wurtzite AlN [P63mc], Ge on Al's site next to Zn on Al's site, charge +1, spin 1/2, about C1 symmetry, nucleus: Al with 4 N at 1.87 to 1.90 Å, 1.9 Å from the atom with the most spin, the higher in isotropic coupling's size of 2 such by PBEsol on HSE06 geometries -> quadrupole coupling constant CQ(²⁷Al) 4.07 MHz, local spin population from Voronoi analysis 0.000 electrons